formula & symmetry & system & method & computed electronic band gap [eV] \\
\hline
Mn5S2Te3 & R3m & on the lattice of Zn5S2Te3 & PBEsol+DMFT & 0.27 \\
LiCa4B3N6 & Im-3m & - & SOGGA11-X & 5.24 \\